compound & symmetry & functional & result \\
\hline
AgBiO2 & R-3m & PBEsol & single-crystal elastic constant C33 202.0 GPa; single-crystal elastic constant C44 6.68 GPa; ν$_{VRH}$ 0.416 \\
Pb$_{2}$CdTe$_{3}$ & P$\bar{3}$m1 & r2SCAN & single-crystal elastic constant C33 66.04 GPa; single-crystal elastic constant C44 20.63 GPa; ν$_{VRH}$ 0.325; polycrystalline P-wave velocity 3.003 km s⁻¹; isotropic aggregate V$_{S}$ 1.528 km s⁻¹; θ$_{D}$ from elastic constants 159.7 K \\